At the PET-OMAD-S (machine-learned potential) level, a two-dimensional (2D) nanosheet of Si5C3 (remark: doubtful: the cell and its end members may not have kept one structure) shows a mixing energy relative to isostructural C and Si sheets of 232.4 meV/atom.
At the DFT (PBEsol) level, a two-dimensional (2D) nanosheet of Si7C (remark: doubtful: the cell and its end members may not have kept one structure) shows a mixing energy relative to isostructural C and Si sheets of 164.5 meV/atom.
At the DFT (PBEsol) level, a two-dimensional (2D) nanosheet of Si3C5 (remark: doubtful: the cell and its end members may not have kept one structure) shows a mixing energy relative to isostructural C and Si sheets of 281.1 meV/atom.